DFT results

Q: What does r²SCAN give for TaNbFe2 [Fm-3m, #225]?
A: The local magnetic moment on Ta is -0.36 Bohr magnetons, the local magnetic moment on Nb is -0.36 Bohr magnetons and the local magnetic moment on Fe is 1.70 Bohr magnetons.

Q: What does r²SCAN give for SrPtGe3 [I4mm, #107]?
A: The EFG tensor eigenvalue Vzz for Sr is 1.48 ×10²¹ V/m², the electric field gradient asymmetry η at the strontium nucleus is 0.00, the magnitude of CQ(Sr) is 10.9 MHz and the highest nuclear quadrupole resonance frequency of strontium is 1.82 MHz.

Task: estimate the r²SCAN shifted to the HSE06 gap result for NaSbP2S6 [P21/c].
Answer: n (λ = 589 nm, E at 54° to c) 2.71, 589 nm refractive index along an indicatrix axis inclined at 35° to a 2.77 and refractive index nb at 589 nm 2.84

Q: What does r²SCAN give for Sc3CuGa5 [P-62m]?
A: The Ga–Ga nearest-neighbor distance is 2.56 angstrom, the NN Cu–Ga separation is 2.57 angstrom and the NN Sc–Cu separation is 2.74 angstrom.